Compound & Symmetry & Case & Theory & Remark & Result & expt. \\
\hline
magnesium oxide & #225 & start: r²SCAN & G0W0 from r²SCAN & - & least direct gap by G0W0 from r2SCAN 8.27 eV; excess of the least direct gap over the band gap by G0W0 from r2SCAN 0.00 eV & band gap 7.7 eV (rock salt) \\
T2-MgAl2C2 & P-3m1 & - & r²SCANh & without LO-TO splitting & top optical phonon 665 cm⁻¹ & - \\